DFT results

- SnReS2Se2 (P3m1): PBE+D3(BJ) ΔH$_{f}$ -0.15 eV per atom
- Al4Ga3As7 (R3m): LDA (remark: doubtful: it includes the strain energy of another functional's geometry) ΔH$_{f}$ -0.41 eV per atom
- tetragonal TiAl$_{2}$SrO$_{6}$ (P4/mmm): GGA-PBEsol ΔH$_{f}$ -2.70 eV per atom
- orthorhombic MoWNbSi$_{6}$ (Fmm2): GGA-PBE ΔH$_{f}$ -0.43 eV per atom
- Hf4Se5Te3 (Cm), Cm order with 33% unlike pairs: RPBE (remark: doubtful: it includes the strain energy of another functional's geometry) ΔH$_{f}$ -1.06 eV per atom
- cubic Nb$_{4}$GeC$_{3}$ (P$\bar{4}$3m): PET-OMat-S (machine-learned potential) ΔH$_{f}$ 0.17 eV per atom
- rhombohedral TiZnPbS$_{4}$ (R3m): MACE-MPA-0 (machine-learned potential) (remark: doubtful: it includes the strain energy of another functional's geometry) ΔH$_{f}$ -0.72 eV per atom
- hexagonal Cu$_{2}$Th (P6/mmm): MACE-MPA-0 (machine-learned potential) ΔH$_{f}$ -0.21 eV per atom